Hf2 In1 Zn3 (Fmmm)
functional: r2SCAN+rVV10+SOC
N(E) within ~0.4 eV of EF: 0.435 states/eV per atom

Pt3 Ta1 Ti2 (Imma)
functional: PBEsol
N(E) within ~0.4 eV of EF: 0.814 states/eV per atom

In3 Ni1 Si2 Y3 (P31m), neutral Y_i, calculated in a cell of 27 atoms
functional: PBEsol
N(E) within ~0.4 eV of EF: 0.540 states/eV per atom

Y3AuZn2Al3 (P-62m)
functional: r2SCAN
N(E) within ~0.4 eV of EF: 0.452 states/eV per atom

N2 S1 Sn1 Y4 (P-6m2), neutral V_N, calculated in a cell of 32 atoms
functional: PBEsol
N(E) within ~0.4 eV of EF: 0.388 states/eV per atom

L12 Ni3Sn
functional: MGGAC
N(E) within ~0.4 eV of EF: 0.754 states/eV per atom

N1 Sc1 Ti1 (Pnma)
functional: r2SCAN+D3(BJ)
N(E) within ~0.4 eV of EF: 0.723 states/eV per atom

zirconium monosulfide (ZrS) (P4/nmm), La_Zr, 1/16 substitution
functional: r2SCAN
N(E) within ~0.4 eV of EF: 0.560 states/eV per atom

L21 ScNi2Ga, Li_Sc, 1/8 substitution
functional: TM
N(E) within ~0.4 eV of EF: 0.668 states/eV per atom

As4 La2 Mg1 Pd3 (P-4m2), Li_Mg, 1/4 substitution
functional: r2SCAN
N(E) within ~0.4 eV of EF: 0.325 states/eV per atom

Hf1 Se2 Te2 Ti1 (P3m1)
functional: HSE06+D3(BJ)
N(E) within ~0.4 eV of EF: 0.258 states/eV per atom

Ca1 Mg11 Pd1 (C2/m), neutral V_Pd, calculated in a cell of 52 atoms
functional: rMGGAC
N(E) within ~0.4 eV of EF: 0.433 states/eV per atom

Fe3Pt2Ni3 (P4mm)
functional: BEEF-vdW
N(E) within ~0.4 eV of EF: 0.954 states/eV per atom
spin polarisation near the Fermi level: -51.94 %
highest spin magnetic moment among all atomic sites: 2.932 Bohr magnetons

N6 Nb1 Ti4 Zr1 (P2/m), neutral V_Ti (site 1 of 2), calculated in a cell of 24 atoms
functional: PBEsol
N(E) within ~0.4 eV of EF: 0.364 states/eV per atom

copper monoxide (CuO) (I4/m), Al_Cu, 1/16 substitution
functional: LDA+U
N(E) within ~0.4 eV of EF: 0.519 states/eV per atom

Np1 O1 S1 (P4/nmm), P_S, 1/8 substitution
functional: PBEsol+U
remark: doubtful
N(E) within ~0.4 eV of EF: 0.444 states/eV per atom
spin polarisation near the Fermi level: 45.14 %